Calculated properties

ZrO2 in the tetragonal P42/nmc structure with Sc replacing 6.25% of the cations, charge-balanced by vacancies on 1.56% of the O sites (-3% biaxial strain relative to the polar phase's (111) plane, lowest-energy orientation for this phase, one Zr30Sc2O63 SQS cell) was studied in DFT (r2SCAN) (remark: the same calculation in r2SCAN+rVV10 missed its lab check; the tetragonal cell is distorted, and is tetragonal only on average), where its total energy difference with respect to the Pca2_1 ferroelectric film equals -48.1 meV per formula unit. Within r2SCAN+rVV10, the band of the N-H stretch of hydrogen-bonded NH2 bonded to two Si (the lower in wavenumber of 2 such; one mode per cell) at the reacting site after the step N-H* + MoF6 → N-MoF5* + HF on β-Si3N4(0001) with 6.0 NH2/nm² and 6.0 NH/nm² (slab model with a cell area of 1.5 nm²) (remark: not checked against measurements; the product may have lower forms) is found to have an out-of-plane IR intensity per cell of 6.3 km/mol. Within rev-vdW-DF2, NO adsorbed on Ni/Si-terminated NiSi(111) (periodic surface cell of 1.16 square nanometres) (remark: not checked against measurements; the surface itself rearranges; lies above a mixture of thinner and denser layers in rev-vdW-DF2) is found to have an adsorption energy per adsorbate averaged over the adlayer, 6.0 per square nanometre, negative if bound of -2.34 eV. The reaction F(g) → F(surface) on initially unpassivated GaN(10-10) with fluorine adsorbed to an areal density of 18.3 atoms/nm² (in-plane supercell area: 0.99 nm2) was studied in r2SCAN+rVV10 (remark: not checked against measurements; a rebuilt layer, which a real surface needn't reach), where its ΔE_r averaged over coverage from 0 to this value equals -4.19 eV.